Simulation summary

B2GP-PLYP-D3(BJ)//ωB97X-D3(BJ) predicts that the gas-phase ion-pair formation e⁻ + Co(C2Me2)(CO)(NO) → Co(C2Me2)(NO)⁻ + CO⁺ + e⁻ (C2Me2: 2-butyne) (remark: not checked against measurements) has a thermochemical onset at 0 K of 14.80 eV.